Calculations on the etch step (*O)SiF3 + PF3(g) → *OPF2 + SiF4(g) (PF3 breaking the last Si-O back bond; once the site has reacted with 1 HF) on hydroxylated α-quartz SiO2(0001) (9.7 geminal silanols/nm²) (simulation box with 1.44 nm² in-plane area) with RPBE//r²SCAN+rVV10 (remark: not checked against measurements) yield an energy change on adsorption of the intact reactant (negative if bound) of 0.19 eV, an energy of the separated products relative to the separated reactants of 0.06 eV, an overall reaction energy at the best site identified (reactants and products both separated) of -0.15 eV and a ΔE_rxn from isolated reactants to adsorbed products (before desorption) of 0.20 eV.

Calculations on the reaction CoCp(CO)2 → Co(C5H5)(CO)* + CO (neutral ligand's displacement) on α-phase Al2O3(0001) surface after hydroxylation, with an areal density of bridging OH of 15.3 nm⁻² (slab model with a 1.37 nm² lateral cell) with HSE06-D3(BJ)//r²SCAN+rVV10 (remark: not checked against measurements) yield an energy of adsorption before reaction, with negative values for bound states of -0.87 eV, an overall reaction energy, from separated reactants to separated products of 0.77 eV, an energy of reaction from isolated reactants to adsorbed products, before any product desorbs of 0.56 eV and a desorption energy E_des (gaseous product) of 0.21 eV.

Calculations on the etch step (*Ge)2GeI2 + HI(g) → (*Ge)GeI3 + *GeH (HI breaking the Ge-Ge back bond; once the site has reacted with 1 HI) on Ge(100)-(2×1), with one H on each dimer atom (1.28 nm² cell) with RPBE//r²SCAN+rVV10 (remark: not checked against measurements) yield an energy change on adsorption of the intact reactant (negative if bound) of 0.19 eV and a reaction energy from separated reactants to product of -0.09 eV.

Calculations on the reaction N-H* + Ge(NMe2)4 → N-Ge(NMe2)3* + HNMe2 (first ligand exchange) on β-Si3N4(0001) with 6.0 NH2 and 6.0 NH per nm² (1.50 nm² cell) with HSE06-D3(BJ)//r²SCAN+rVV10 (remark: not checked against measurements) yield an energy change on reactant adsorption (adsorbed minus separated) of -0.77 eV, an energy of the separated products relative to the separated reactants of -0.38 eV, an energy of the separated products relative to the separated reactants for the best site identified of -0.53 eV, an E(adsorbed products before desorption) − E(separated reactants) of -0.86 eV and a desorption energy of the gaseous byproduct of 0.47 eV.